process e⁻ + Ir(SiH3)(CO)3 → Ir(CO)3⁻ + SiH3 (DEA, gas phase) by r2SCAN-D4//ωB97X-D3(BJ) (remark: not checked against measurements) → thermodynamic threshold (T = 0 K) 0.23 eV
Al monomer on bare GaAs(110), unreacted with the surface by r2SCAN+rVV10 (remark: this method missed its lab check) → adatom binding energy E_b, free-atom reference (positive = bound) 2.30 eV
reaction Ti(cyclo[CCHCHCHCH])* → Ti* + cyclo[CCHCHCHCH]* on Al-terminated γ-TiAl(110) by rev-vdW-DF2 (remark: this method puts whole depositions too far uphill) → energy of reaction with all species adsorbed separately 1.76 eV
a-In2O3, In atom (bonded to 7 O at 2.19 to 2.42 Å), quenched sample no. 4, free of defects by r2SCAN (remark: such values missed their lab check, which had only other elements; a learned potential made the glass; the sign means little, as η is near 1) → ¹¹⁵In nuclear quadrupole coupling constant (C_Q) 150 MHz, quadrupolar asymmetry parameter η_Q 0.91